Task: estimate the PBEsol on r²SCAN geometries result for a $\mathrm{Cr_{Ta}}$ center in TaB$_{2}$ (P6/mmm) (remark: not checked against measurements).
Answer: solution energy of Cr relative to bulk Cr and bulk Ta 1.10 eV

Q: What does PBEsol on r²SCAN geometries give for an extra Al atom in amorphous sp²-bonded BN (charge +1, Fermi level at mid-gap, mean over cells' lowest sites) (remark: not checked against measurements; the glass is a bond-switching model; charge or spin leaves the guest in some cells; the glass settled further in some cells)?
A: The solution energy referenced to bulk Al is -2.50 eV and the solution energy relative to a free Al atom is -6.31 eV.

Q: What does PBEsol on r²SCAN geometries give for Os on N's site in V2N (P-31m) (the lowest of the inequivalent sites) (remark: not checked against measurements)?
A: The solution energy of Os relative to bulk Os and N$_{2}$ is 7.53 eV.

Q: What does r²SCAN give for a $\mathrm{K_{Al}}$ center in RuAl (Pm$\bar{3}$m) (rich limits from the elemental reference phases or the onset of spontaneous vacancy formation, neglecting secondary compound phases) (remark: not checked against measurements)?
A: The heat of solution of bulk potassium at the Ru-rich limit is 6.83 eV and the heat of solution of bulk potassium at the Al-rich limit is 8.26 eV.

Q: What does RPBE on rescaled r²SCAN geometries give for the V_N–P complex in TaN (P$\bar{6}$m2) (P adjacent to 6 Ta and 8 N, including the cost of creating the vacancy, PH$_{3}$ as P source with H$_{2}$ as by-product, elemental reservoir for the removed N) (remark: not checked against measurements)?
A: The dissolution energy neglecting zero-point vibrations is 2.71 eV and the heat of solution with the ZPE correction calculated in r2SCAN is 2.58 eV.

Q: What does optB86b-vdW on r²SCAN geometries give for Ru on Al's site in ScAl (Pm-3m) (remark: not checked against measurements)?
A: The solution energy of Ru relative to bulk Ru and bulk Al is -0.61 eV.

Task: estimate the RPBE on r²SCAN geometries result for an excess Ag atom in non-crystalline W$_{64}$B$_{20}$N$_{16}$ (seeded in the largest open-volume sites and relaxed, site-averaged) (remark: not checked against measurements; a learned potential made the glass; the glass settled further at some sites).
Answer: solution energy referenced to bulk Ag 1.98 eV

Q: What does PBEsol on r²SCAN geometries give for an excess Y atom in non-crystalline Ta$_{50}$C$_{25}$N$_{25}$ (seeded in the largest open-volume sites and relaxed, site-averaged) (remark: not checked against measurements; a learned potential made the glass; an estimate, as the glass settled further at some sites)?
A: The solution energy referenced to bulk Y is -0.81 eV.

Q: What does PBEsol on rescaled r²SCAN geometries give for Br trapped at a vacancy of W in WC (P-6m2) (Br next to 6 C and 2 W, including the vacancy's formation, Br taken from Br2 gas, removed W referred to the pure element) (remark: not checked against measurements)?
A: The dissolution energy neglecting zero-point vibrations is 8.83 eV and the heat of solution with the ZPE correction calculated in r2SCAN is 8.85 eV.

Q: What does PBEsol on r²SCAN geometries give for a $\mathrm{Ca_{Si}}$ center in NiSi (Pnma) (remark: not checked against measurements)?
A: The solution energy of Ca relative to bulk Ca and bulk Si is 1.92 eV.

Task: estimate the RPBE on rescaled r²SCAN geometries result for O trapped at a vacancy of B in NbB2 (P6/mmm) (O next to 1 B, including the vacancy's formation, O taken from O2 gas, removed B referred to the pure element) (remark: not checked against measurements; the real crystal is probably full of vacancies, unlike this ideal one).
Answer: dissolution energy neglecting zero-point vibrations 1.31 eV and heat of solution with the ZPE correction calculated in r2SCAN 1.35 eV

Q: What does PBEsol on r²SCAN geometries give for a $\mathrm{Pd_{i}}$ center in Ni$_{3}$Si (Pm$\bar{3}$m) (remark: not checked against measurements; it pushes an atom of Ni off its site)?
A: The solution energy of Pd relative to bulk Pd is 3.81 eV.

Task: estimate the optB86b-vdW on r²SCAN geometries result for a $\mathrm{Ga_{Zr}}$ center in ZrSi$_{2}$ (Cmcm) (rich limits from the elemental reference phases or the onset of spontaneous vacancy formation, neglecting secondary compound phases) (remark: not checked against measurements).
Answer: heat of solution of bulk gallium at the Zr-rich limit 4.24 eV and heat of solution of bulk gallium at the Si-rich limit 2.23 eV

Q: What does HSE06 on r²SCAN geometries give for an excess Ni atom in non-crystalline ZrO$_{2}$ (q = +3 e, Fermi level in mid-gap, arithmetic mean over the global-minimum sites of the cells) (remark: not checked against measurements; a learned potential made the glass)?
A: The solution energy relative to a free Ni atom is -2.78 eV.

Q: What does r²SCAN give for Ir on C's site in Ti3SiC2 (P63/mmc) (remark: not checked against measurements)?
A: The Ir impurity formation energy, referenced to bulk Ir and diamond is 5.28 eV.

Task: estimate the r²SCAN result for Bi on Hf's site in HfB2 (P6/mmm) (remark: not checked against measurements; may not be converged with the cell's size).
Answer: solution energy of Bi relative to bulk Bi and bulk Hf 9.25 eV

Task: estimate the r²SCAN result for an excess Rh atom in non-crystalline LaAlO$_{3}$ (q = +3 e, Fermi level in mid-gap, arithmetic mean over the global-minimum sites of the cells) (remark: not checked against measurements; a learned potential made the glass).
Answer: solution energy referenced to bulk Rh 3.57 eV and solution energy relative to a free Rh atom -1.84 eV

Q: What does r²SCAN give for a $\mathrm{Mg_{i}}$ center in TiSi (Pnma) (remark: not checked against measurements; it pushes an atom of Si off its site)?
A: The solution energy of Mg relative to bulk Mg is 5.70 eV.

Q: What does rev-vdW-DF2 on r²SCAN+rVV10 geometries give for one CO2 molecule in amorphous phase of As$_{2}$Se$_{3}$ (lowest-energy site in one cell, centered 2.96 Å from the nearest atom of the pristine glass, shortest contact O–As 3.15 Å) (remark: not checked against measurements; a learned potential made the glass)?
A: The solution energy (relative to the free gas, negative if bound) is -0.39 eV.

Q: What does DD-PBE0 on r²SCAN geometries give for an additional calcium atom in an amorphous SiOCN matrix containing 11% hydrogen (q = +2 e, Fermi level in mid-gap, arithmetic mean over the global-minimum sites of the cells) (remark: not checked against measurements; the glass is a bond-switching model)?
A: The solution energy relative to a free Ca atom is -3.51 eV.

Q: What does PBEsol on r²SCAN geometries give for a $\mathrm{Ag_{Nb}}$ center in Nb (Im$\bar{3}$m) (remark: not checked against measurements)?
A: The solution energy of Ag relative to bulk Ag is 0.41 eV.

Q: What does r²SCAN give for Pd on Si's site in IrSi (Pnma) (rich limits set by the pure elements or spontaneous vacancies, ignoring other compounds) (remark: not checked against measurements)?
A: The heat of solution of bulk palladium at the Ir-rich limit is 1.60 eV and the heat of solution of bulk palladium at the Si-rich limit is 3.06 eV.

Task: estimate the RPBE on r²SCAN geometries result for interstitial In in NbN (P-6m2) (remark: not checked against measurements; it pushes an atom of Nb off its site).
Answer: solution energy of In relative to bulk In 13.50 eV

Task: estimate the RPBE on r²SCAN geometries result for Li on Si's site in RuSi (Pm-3m) (remark: not checked against measurements; may not be converged with the cell's size).
Answer: solution energy of Li relative to bulk Li and bulk Si -0.66 eV